tetragonal silver cadmium iodide [I-42m], +2.4% biaxial strain parallel to (100), zero out-of-plane strain; GFN1-xTB (tight binding); min. optical phonon freq. at Γ (imag. as negative): 35.74 cm^-1
cobalt sulfarsenide [Pmn2<sub>1</sub>]; DFT (LDA); min. optical phonon freq. at Γ (imag. as negative): 162.0 cm^-1